DFT results

Formula  Space group  Case  Functional  Remark  ΔE_f [eV]
Sr2Zn4AlGe3  P-4m2  neutral Ge vacancy (4-fold site), 30-atom cell, from the pure elements  BEEF-vdW  doubtful: it includes the strain energy of another functional's geometry  0.90
Y2Sc5InN8  C2/m  neutral N vacancy (next to 3 Sc and 3 Y), 32-atom cell, from the pure elements  optPBE-vdW  doubtful: it includes the strain energy of another functional's geometry  3.94